[hybrid DFT (HSE06)] undercoordinated Si site (one dangling bond, three bonds to Si) occupied by P instead of Si near the interface between a film of Al2O3 and its Si(001) substrate, 0.6 Å into the Si from interface 2, the lower (001) face of Si against Al2O3 (remark: one site in one model; not checked against measurements): passivation reaction energy (negative if exothermic) exchanging atoms with black P and Si (Fermi level at mid-gap of Si) = -1.49 eV
[LC-ωPBE-D3(BJ)/SMD//B3LYP-D4] nucleophilic cleavage of the Si–O bond of SiF3–OHf(OH)3, a molecular model of hafnium silicate, by the F⁻ ion in water, 3 further explicit waters, etchant at 1 mol/L, associative path (remark: this method missed its lab check; includes the metal's uptake of water; the metal may hold too few waters; forms with a further bridge, which can be much lower, were left out): Gibbs free energy of the reactant complex relative to the separated reactants at 25 °C = -37.0 kJ/mol, ΔG of TS1 for Si-F bond formation at 25 °C with respect to the separate reactants = -25.1 kJ/mol, ΔG of the first intermediate (adduct) vs. separated reactants at 25 °C = -48.2 kJ/mol, ΔG(separated reactants → TS2) at 25 °C with 2 H transfers in TS2 = -12.5 kJ/mol, ΔG(separated reactants → adduct Int2) at 25 °C = -27.2 kJ/mol, Gibbs free energy change from the separate reactants to transition state 3 (forming the Si–O bond and transferring H) at 25 °C = -8.9 kJ/mol
[DFT (r2SCAN)] Si(110), with one H on each top Si atom, then modified (H replaced by F: 2.4 per nm²), recoil ejection of SiF from the surface, kick along the outward normal to the group SiF as a whole, which has 3 Si-Si bonds to the surface and whose Si lies 1.31 Å below the highest atom, 1.25 nm² cell at 0 K (remark: this method missed its lab check on differences between elements' cohesive energies): neutral SiF removal energy at frozen geometry = 6.61 eV
[DFT (r2SCAN)] Ti substituting for Al at the coincidence interface of Al3Sc(111) with Ru(0001), one solute atom per 0.87 nm², matched at 3:13 surface cells, rotated by 16.1°, Ru strained by 2.7% and 2.7% (remark: not checked against measurements; an idealized interface, with no sites tried inside the Ru; the conductor would break within itself first): energy to segregate from a substitutional site in bulk Al3Sc to the Ru fracture surface (negative if bound) = -0.27 eV
[PBEsol on HSE06 geometries] wurtzite GaN (P6_3mc, No. 186), Li–Zn complex (Li_Ga–Zn_Ga), charge -1, spin 1, about Cs symmetry, nucleus: Ga with 4 N at 1.92 to 1.95 Å, 1.95 Å from the atom with the most spin (remark: the isotropic part lacks core polarization): isotropic hyperfine parameter a(⁶⁹Ga) = -33.4 MHz, b(⁶⁹Ga) (axial hf term, A∥ = a + 2b) = 1.24 MHz
[HSE06 ΔSCF on r²SCAN geometries] ordered Hf0.5Zr0.5O2 (Pc, No. 7), Sr–H complex (Sr_Hf–H_i), polar orthorhombic phase, Hf and Zr in alternate (001) planes, charge -1, atom: O with 1 H at 0.97 Å, 1 Hf at 2.10 Å, 1 Zr at 2.26 Å and 1 Sr at 2.43 Å, 1.0 Å from the defect (remark: such values missed their lab check): oxygen 1s core-electron binding energy minus its value at the same site in the defect-free lattice = 1.96 eV, O 1s core-level binding energy shift relative to the average over O sites in the perfect crystal = 1.72 eV
[DFT (r2SCAN)] HfSiO4 (I41/amd), Ir on Hf's site (remark: this charge state isn't settled): shortest Ir–O bond length, q = +2 = 1.97 Å, Δr(Ir) from the lattice site, q = +2 = 0.23 Å, shortest Ir–O bond length, q = +1 = 2.01 Å, Δr(Ir) from the lattice site, q = +1 = 0.22 Å, shortest Ir–O bond length, q = 0 = 2.00 Å, Δr(Ir) from the lattice site, q = 0 = 0.46 Å
[optB86b-vdW] AbC BaC-stacked antiparallel heterobilayer of MgCl2 on ZrS2, sites lettered from the bottom, anions in capitals, strained to a common lattice (remark: not checked against measurements): energy difference relative to the AbC AcB stacking configuration = 8.01 meV per unit cell, vertical distance between the nearest atomic planes of adjacent layers = 3.105 Å, ΔV (top vacuum − bottom vacuum) = 79.5 mV, interlayer shear mode frequency in the rigid-layer approximation = 16.7 cm^-1, rigid-layer compressional mode frequency = 41.1 cm^-1
[DD-r²SCAN + one-dimensional multiphonon theory with HSE06 coupling] wurtzite AlN (P6_3mc, No. 186), P substitutional on Al, net spin 1 μB at charge +1 and 0 μB at charge 0, in a metastable form at charge +1 (remark: one charge is never the lowest (negative U); depends on where the coupling is taken; such values missed their lab check badly, and real capture can be far faster): σp(T = 300 K) for direct multiphonon capture of a hole at a defect of charge 0 = 2.2e-23 cm²
[r²SCAN+rVV10 on rev-vdW-DF2 geometries] pristine (0001) facet of Re, ordered monolayer of the phosphonic acid C6H7O3P (R-PO(OH)2 → RPO3H* + ½ H2, R = phenyl), 5.08 molecules per nm², 2 per cell (remark: not checked against measurements): energy change per molecule on reaction of the gas with the uncoated surface (negative if energy is released) = -3.04 eV, work function of the bare surface = 5.16 eV
[r²SCAN ΔSCF on r²SCAN+rVV10 geometries] pristine tantalum (110) substrate, surface Ta atom (bonded to 10 Ta, and to 2 C and 2 O of the adsorbate; level with the adsorbate-free surface's top heavy atom) beside reacted W(CO)6 (split into C5O5W (on Ta) and CO (on Ta)), coverage 0.81 per nm² (remark: its lab check passed, but had no case like this; other products may be lower): BE(Ta 4f7/2) relative to the Fermi edge with single-line experimental calibration = 22.40 eV, ΔEB(Ta 4f7/2) relative to the substrate line = 0.83 eV, initial-state contribution to the Ta 4f7/2 core-level shift relative to the substrate peak = 0.77 eV, relaxation contribution to the Ta 4f7/2 chemical shift with respect to the substrate peak = 0.06 eV
[rev-vdW-DF2] the reaction Mo(PF3)6(g) + 6 H2(g) → Mo(s) + 4 PF3(g) + 2 PH3(g) + 6 HF(g) (remark: this method missed its lab check, putting depositions too far uphill): ΔG_rxn (300 °C, each gas at 1 bar) = 0.46 eV, ΔG_rxn (400 °C, each gas at 1 bar) = -0.46 eV
[r²SCAN + Kubo-Greenwood on PBEsol geometries] PtAl2 (Fm-3m), randomly placed Al vacancies, 5.8 per 100 lattice sites, or 9% of the Al sites, atoms at rest, averaged over directions (remark: over 15% unsure, as the sampled cells differ; spin-orbit coupling, which is left out, would probably raise it; the lattice partly rebuilt itself on relaxing; a cell changed shape, which a film might not allow): residual (zero-temperature) resistivity = 48.5 μΩ-cm, concentration-normalised residual resistivity of the defects = 8.4 μΩ cm per % of sites
[dielectric-dependent r²SCAN hybrid on r²SCAN geometries] AlAs (F-43m, No. 216), Cu on Al's site at the As core of the 30° Shockley partial, Burgers vector 1/6⟨112⟩, line along ⟨110⟩, glide plane (111), core structure: glide set, with its core atoms paired along the line, one defect per 16.1 Å of line (remark: the same calculation in r2SCAN missed its lab check in Si; includes the potential of a charged line, which depends on the cell): defect–dislocation interaction energy at defect charge q = -1, with attraction counted as positive = 0.93 eV
[binary-encounter-Bethe (BEB) theory on G0W0 levels//ωB97X-D3(BJ)] gaseous BO2, name: boron dioxide (remark: this method missed its lab check): maximum total electron-impact ionization cross section = 4.40 Å²
[rev-vdW-DF2 with HSE06 band edges] BiSbTe3 (P2/m, No. 10), Re substitutional on Bi, an ordered alloy, with the pure elements as reservoirs (remark: an unsure finite-size correction; not checked against measurements): formation energy with the Fermi level at midgap = 2.44 eV, stable charge state q at midgap EF = 1 e
[binary-encounter-Bethe (BEB) theory on Hartree-Fock orbitals with an ωB97M-V threshold] gaseous GaMe(Me-amd), name: (N,N'-dimethylacetamidinato)(methyl)gallium (remark: this method missed its lab check): maximum total electron-impact ionization cross section = 20.0 Å²
[optB88-vdW//rev-vdW-DF2] the reaction Co(iPr-amd)2(g) + Si2Cl6(g) → CoSi2(s) + 6 C2H4(g) + 4 HCN(g) + 6 HCl(g), iPr-amd: N,N'-diisopropylacetamidinate (remark: this method missed its lab check, putting depositions too far uphill): reaction energy from total electronic energies = 14.84 eV, ΔG_rxn (200 °C, each gas at 1 bar) = 3.01 eV, ΔG_rxn (300 °C, each gas at 1 bar) = 0.86 eV, ΔG_rxn (400 °C, each gas at 1 bar) = -1.27 eV
[hybrid DFT (HSE06)] C-site vacancy in the interface region of Al2O3 on a 4H-SiC(0001) substrate, 4.0 Å into the 4H-SiC from interface 1, the Si face, (0001), of 4H-SiC against Al2O3, at a site bonded to 4 Si (remark: one site in one model; this method missed its lab check): optical transition level for charge 0 → -1 above EV of 4H-SiC = 3.34 eV, Franck-Condon relaxation energy in charge state -1 after the vertical transition from 0 = 0.55 eV, optical transition level for charge -1 → 0 above EV of 4H-SiC = 2.18 eV, Franck-Condon relaxation energy in charge state 0 after the vertical transition from -1 = 0.61 eV, 1D configuration coordinate offset ΔQ, charge states 0/-1 = 1.7 amu^½ Å
[harmonic transition-state theory on rev-vdW-DF2] reaction Ru(C6H6)(chd)* → Ru(C6H6)* + chd* on Al-terminated RuAl(100) precovered with 22.3 Ru per nm², 1.61 nm² cell, chd: 1,3-cyclohexadiene (remark: this method missed its lab check on clean surfaces' barriers; the search may have missed a lower arrangement of the layer; no saddle, and the path may rise further; may be too fast, as any rise to the separated fragments isn't counted): log10 of the probability of reaction per surface impingement from the gas at 300 °C = 0.0
[rev-vdW-DF2] bare WC(0001), ending in W, ordered monolayer of the phosphonic acid C18H39O3P (R-PO(OH)2 → RPO3H* + ½ H2, R = octadecyl), 3.42 molecules per nm², 1 per cell (remark: not checked against measurements): energy change per molecule on reaction of the gas with the uncoated surface (negative if energy is released) = -4.04 eV, areal reaction energy ΔE/A (uncoated surface and gas as reference, ΔE < 0 favorable) = -13.8 eV/nm², work function of the bare surface = 5.14 eV
[r²SCAN+rVV10] a free-standing (001) film of 6 cation layers cut from antipolar orthorhombic (Pbca) Hf0.5Zr0.5O2, indexed on a 10.0 × 5.2 × 5.1 Å cell, Hf and Zr in alternate planes, bare, doped with 1 Si for Hf per 53 Å² cell, dopants in the outermost cation layer (remark: not checked against measurements): mean Si ECoN = 3.9, mean silicon bond length ⟨d⟩ = 1.633 Å, average Bader effective charge of Si = 3.21 e, mean change in the vectors of bonds distant from the dopant sites = 0.02 Å
[rev-vdW-DF2] adsorbate-free RuO2(110), ordered monolayer of the phosphonic acid C12H27O3P (R-PO(OH)2 → RPO3H* + H*, R = dodecyl, H* on a surface anion), 2.55 molecules per nm², 1 per cell (remark: not checked against measurements; r2SCAN+rVV10's magnetism here may be an artefact): work function of the bare surface = 5.69 eV
[r²SCAN on HSE06 geometries] β-Ga2O3, Tc substitutional on Ga, charge +2, spin 1, on the Ga site with 6 O at a mean 2.00 Å, about C1 symmetry, nucleus: Tc with 6 O at 1.84 to 2.05 Å, part of the defect and with the most spin: spin density integrated over the atom's Voronoi cell = 1.561 electrons
[DFT-PBEsol] perovskite SrTiO3 with 1 Bi for Sr and 1 Na for Sr in 8 formula units, lowest arrangement found, stress-free, space group P1, pseudocubic axes a ≤ b ≤ c (remark: not checked against measurements; functionals give different space groups; the cell is polar, so this may be a frozen ferroelectric's response; omits the quantum motion that keeps real SrTiO3 non-polar; includes local shifts around the defects): P_ion (formal charges) = 26.4 μC/cm²
[HSE06 (partly with r²SCAN force constants) + T-matrix] cubic GaP, La substitutional on Ga, neutral (remark: not checked against measurements; from a small supercell, whose images affect the defect strongly): f_res,min from the phonon scattering phase shifts, sharp or broad resonance = 1.2 THz
[DFT (r2SCAN)] GaAs (F-43m), ordered alloy with N on 1 of 8 As sites, neutral Ga8As7N cell of symmetry F-43m, in tension along [111], other stresses relaxed (remark: the structure may change to another form before the highest stress): d(Ga–N) of the most stretched bond at tensile strain ε = 20.3% = 4.243 Å, d(Ga–N) of the most stretched bond at tensile strain ε = 21.6% = 4.297 Å
[hybrid DFT (HSE06)] N on O's site with added H near the interface of amorphous SiO2 on amorphous InGaZnO4 (model 2), 3.5 Å into the amorphous InGaZnO4 from interface 2 (remark: one site in one model; the passivant doesn't stay bonded at the defect; its depth differs with its charge): net spin moment, q = +3 = 1 μ_B, largest Hirshfeld atomic magnetic moment, on N, in charge state +3 = 0.61 μ_B
[HSE06 on r²SCAN geometries] a-Ga-Zn-O (cation ratio Ga:Zn = 1:1), O atom (bonded to 1 Ga and 3 Zn at 1.82 to 2.13 Å), defect-free, quenched sample 6 (remark: such values missed their lab check; a learned potential made the glass): nuclear quadrupole coupling constant C_Q of ¹⁷O = 3.24 MHz
[HISS] N on O's site with added H near the interface of amorphous Al2O3 on amorphous In3GaZn2O8, 0.1 Å into the amorphous In3GaZn2O8 from interface 1 (remark: one site in one model; a metastable level in HSE06; the glass itself may hold the carrier; the passivant doesn't stay bonded at the defect; includes a wider rearrangement of the stack; its depth differs with its charge; the same calculation in HSE06 missed its lab check): ε(+5/+4) − E_VBM, a-In3GaZn2O8 = 2.37 eV
[rev-vdW-DF2] reaction AlH3(N(CH3)3)* → AlH3* + N(CH3)3* on Al-terminated Al3Ti(110) precovered with 15.0 F per nm², 1.4 nm² cell (remark: this method missed its lab check on clean surfaces' barriers; the surface itself rearranges; counts from the reactant's rearranged layer; may include a further rebuilding of the surface): apparent activation energy relative to the gas-phase reactant = 0.60 eV
[PBEsol on r²SCAN+rVV10 geometries] perovskite BaZrO3:Sn (6 Sn_Zr per 8 f.u.), one quasi-random cell, stress-free, space group P4/mmm, pseudocubic axes a ≤ b ≤ c (remark: not checked against measurements): average a-axis dynamical effective charge of barium = 2.77 e, average Born effective charge of Ba along the b axis = 2.77 e, mean barium Born dynamical charge along c = 2.77 e, average a-axis dynamical effective charge of tin = 4.47 e, average Born effective charge of Sn along the b axis = 4.47 e, mean tin Born dynamical charge along c = 4.48 e